Calculated properties

At the r2SCAN+rVV10 level, orthorhombic PbCO₃ (lead carbonate) (Pmmn) (under 4 GPa pressure) shows a maximum first-shell C–neighbour separation r_max of 1.302 angstrom and a ΔV/V of -5.099 %.
At the GGA-PBEsol level, orthorhombic Ba₂ZnBi₂ (Ibam) (+2.4% strain applied along the [010] axis) shows a strain energy per atom of 3.543 meV/atom and a σ_uniaxial (tensile > 0) of 1.316 GPa.